When the recoil ejection of Al from the surface of bare α-Al2O3(0001) (kick along the outward normal to the Al atom, which has 6 Al-O bonds to the surface and lies 1.01 Å below the highest atom, 1.37 nm² cell at 0 K) is calculated with DFT (r2SCAN), the mean length of its Al-O bonds to the surface (before the kick) is 1.88 Å, the net Bader charge of the kicked aluminum atom prior to recoil is 2.50 e and the mean partial charge from Bader analysis on the oxygen attached to it before momentum transfer is -1.66 e.